Calculated properties

At the PBEsol level, Ga2AlN3 in P3m1 shows an elastic stiffness c33 of 406.9 GPa and an elastic stiffness c44 of 94.61 GPa.

According to PBEsol, HfVN2 in P-6m2 has an elastic stiffness c33 of 622.8 GPa, an elastic stiffness c44 of 126.1 GPa, a Hill-averaged Poisson ratio of 0.276, a polycrystalline longitudinal sound velocity of 6.812 km s⁻¹, a polycrystalline transverse sound velocity of 3.790 km s⁻¹ and a Debye temperature from elastic wave velocities of 585.4 K.